We ran r2SCAN+rVV10 + harmonic transition-state theory on rescaled rev-vdW-DF2 geometries and vibrations on outward diffusion of N at the Rh(111) surface (the most weakly bound atom of an adsorbed layer of 10.6 N atoms/nm² (6 per cell), with the others left on the surface, from its most stable site up to 2.15 Å deep to that on the surface) (remark: not checked against measurements; the slab may have a lower magnetic state; the saddle leads to a state with a displaced host atom) and found that its log₁₀ k (T = 200 °C, k in s⁻¹) is 0.0, its log₁₀ k (T = 300 °C, k in s⁻¹) is 2.3 and its log₁₀ k (T = 400 °C, k in s⁻¹) is 3.9.